Simulation summary

Within HSE06, Ca on Al's site in rhombohedral LaAlO3 (R-3c) is found to have a distance between Ca and its nearest neighbor O in the +1 charge state of 2.11 angstrom, a Ca displacement from the ideal lattice site, charge state +1 of 0.08 angstrom, a distance between Ca and its nearest neighbor O in the 0 charge state of 2.11 angstrom, a Ca displacement from the ideal lattice site, charge state 0 of 0.06 angstrom, a distance between Ca and its nearest neighbor O in the -1 charge state of 2.12 angstrom and a Ca displacement from the ideal lattice site, charge state -1 of 0.00 angstrom.